Relaxed structures from a DFT study of these cases:
- bulk wurtzite ZnO; stress-free
- bulk hcp Re; stress-free
- a shorted capacitor of wurtzite ZnO (0001) between Re(0001) electrodes; 8 cation planes thick, hcp Re strained to fit the film, single domain

They can include metastable forms, forms that only their symmetry keeps from distorting, and reference structures, such as a clean host or a free molecule. Many lattices were held, and may come from another functional. Learned potentials proposed many of the starting structures, and made any amorphous part.

A periodic stack of film and electrode (24 O, 24 Re and 24 Zn atoms), relaxed in r2SCAN+rVV10 with its third lattice vector free:
72
Lattice="0 5.5898 0 -4.8409 2.7949 0 1.6985 1.074 34.2484" pbc="T T T"
Zn -1.424 2.499 0.001
Zn -3.507 5.298 0.017
O -3.273 5.535 1.908
O -0.077 5.497 1.876
O -1.636 2.704 1.984
Zn -3.27 3.627 2.532
Zn -0.046 3.665 2.592
Zn -1.659 6.435 2.608
O -3.291 3.665 4.504
O -0.051 3.671 4.549
O -1.672 6.451 4.558
Zn -1.678 2.739 5.174
Zn -3.289 5.515 5.191
Zn -0.048 5.535 5.195
O -1.67 2.736 7.14
O -3.279 5.524 7.152
O -0.05 5.533 7.155
Zn -3.277 3.666 7.804
Zn -0.054 3.666 7.785
Zn -1.667 6.465 7.793
O -0.058 3.653 9.747
O -3.283 3.653 9.766
O -1.671 6.449 9.757
Zn -1.665 2.723 10.402
Zn -3.289 5.522 10.397
Zn -0.059 5.511 10.396
O -1.662 2.714 12.364
O -3.296 5.51 12.361
O -0.06 5.492 12.36
Zn -3.287 3.641 12.979
Zn -0.059 3.641 13.04
Zn -1.673 6.435 12.983
O -3.289 3.624 14.937
O -1.674 6.419 14.942
O -0.061 3.623 15.016
Zn -1.707 2.678 15.604
Zn -3.258 5.469 15.603
Zn -0.059 5.521 15.602
O -1.711 2.657 17.57
O -3.254 5.441 17.569
O -0.061 5.512 17.567
Zn -0.058 3.607 18.015
Zn -3.292 3.599 18.398
Zn -1.677 6.397 18.383
Re -2.513 4.97 20.729
Re -0.099 6.347 20.718
Re -2.512 7.748 20.723
Re -0.093 3.556 20.782
Re -0.894 2.15 22.811
Re -3.312 3.561 22.807
Re -0.901 4.962 22.813
Re -3.31 6.36 22.814
Re -0.09 3.562 25.119
Re -2.508 4.957 25.124
Re -0.083 6.361 25.139
Re -2.508 7.757 25.138
Re -0.903 4.954 27.244
Re -3.328 6.344 27.24
Re -0.897 2.168 27.26
Re -3.316 3.562 27.263
Re -0.094 6.326 29.546
Re -2.501 7.718 29.547
Re -0.057 3.595 29.569
Re -2.476 4.974 29.567
Re 1.545 6.372 31.567
Re -0.862 7.801 31.598
Re 1.476 3.455 31.72
Re -0.952 4.858 31.725
O -0.055 6.419 32.927
O -2.458 7.79 32.932
O -1.341 4.488 33.852
Zn 1.586 1.434 34.225
